Simulation summary

Compound	Space group	System	Method	Result
orthorhombic NbVN₂	Pmm2	under biaxial strain of +1.5% in the (001) plane	PET-OMat-S (machine-learned potential)	strain energy per atom 10.09 meV atom⁻¹; average of the two in-plane principal stresses (tension taken as positive) 10.49 GPa
MgHgF3	Pm-3m	-	PBEsol	heat of formation -2.39 eV atom⁻¹